Computed values

Q: What does PBEsol give for the band of the Hf-O stretch of OH bonded to Hf (the higher in wavenumber of 2 such; one mode per cell) at the reacting site before the step Hf-O-H* + SiMe3(NMe2) → Hf-O-SiMe3* + HNMe2 (earlier: HfCl4 binds at O-H and loses Cl as HCl, then H2O replaces the grafted group's Cl with OH, releasing HCl (three times)) on hydroxylated (101) face of α-cristobalite SiO2 with 4.9 OH nm⁻² present as single silanols (A_cell = 1.6 nm²) (remark: such values missed their lab check in r2SCAN+rVV10; less sure, as it couples to atoms that were held)?
A: The harmonic frequency ω is 695 cm^-1.

Q: What does PBEsol give for the band of the symmetric Ir-N stretch of N bonded to two C and two Ir (mixed with the motion of the slab's own bonds; one mode per cell) at the reacting site before the step NMe2* + H* → HNMe2 (earlier: HNMe2 dissociates at a bond to H) on bare Ir(111) (1.0 nm² cell) (remark: such values missed their lab check in r2SCAN+rVV10)?
A: The harmonic frequency ω is 314 cm^-1.

Task: estimate the r2SCAN result for a H–Sc defect pair (H_i–Sc_Hf) in polar orthorhombic HfO2 (Pca21) (charge -2, C1 symmetry, local vibrational mode: the highest of 3).
Answer: harmonic frequency ω 1567 cm^-1 and harmonic vibrational frequency of the deuterated defect (H → D) 1119 cm^-1

Task: estimate the rev-vdW-DF2 result for the band of the bend of OH bonded to Ga and In (the 2nd highest in wavenumber of 4 such; one mode per cell) at the reacting site after the step O-H* + WF6 → O-WF5* + HF on a-InGaZnO4 terminated by OH at an areal density of 6.9 nm⁻² (A_cell = 1.2 nm²) (remark: such values missed their lab check in r2SCAN+rVV10; one small patch, and a learned potential made the glass; the product may have lower forms).
Answer: harmonic frequency ω 1007 cm^-1

Task: estimate the r2SCAN+rVV10 result for the band of the C-C stretch of CH2 bonded to C and Si (mixed with the rock of CH3 bonded to C; C-C stretch of CH3 bonded to C; the lower in wavenumber of 2 such; one mode per cell) at the reacting site after the step N-H* + Si(nPr)Cl3 → N-Si(nPr)Cl2* + HCl on β-phase Si3N4 (0001) surface with areal densities of 6.0 NH2/nm² and 6.0 NH/nm² (A_cell = 1.5 nm²) (remark: such values missed their lab check in r2SCAN+rVV10; the product may have lower forms).
Answer: harmonic frequency ω 904 cm^-1 and harmonic wavenumber after deuteration (H → D) 715 cm^-1

Q: What does PBEsol at r2SCAN's lattice give for a vacancy of As next to interstitial H in zinc-blende AlAs (F-43m) (charge +2, C3v symmetry, local vibrational mode: the 3rd highest of 3, mostly of atoms other than the defect's H, in a phonon gap) (remark: its lab check passed, but had no case like this)?
A: The harmonic wavenumber for a supercell of 64 lattice sites with single-k-point sampling is 265 cm^-1.

Task: estimate the PBEsol result for the band of the bend of OH bonded to three Ti (mixed with the symmetric Ti-O stretch of O bonded to three Ti; the higher in wavenumber of 2 such; 3 modes per cell) on TiN(111) with the next N layer sites fully taken by O and one third of the O capped with H (A_cell = 0.9 nm²) (remark: such values missed their lab check in r2SCAN+rVV10; an idealized termination).
Answer: intensity-weighted band centre (harmonic) 651 cm^-1

Task: estimate the r2SCAN+rVV10 result for a gain peak (mostly the O-H stretch of OH bonded to Ge) in the infrared difference spectrum (after less before, reacting groups only, field normal to the surface, 20 cm-1 line width) of the step H2O(g) → OH* + H* (at neighbouring atoms of two dimers in one row (bare Ge and bare Ge)) on bare silicon (001) surface with a 2×1 reconstruction (A_cell = 2.4 nm²) (remark: the product may have lower forms).
Answer: harmonic frequency ω 3776 cm^-1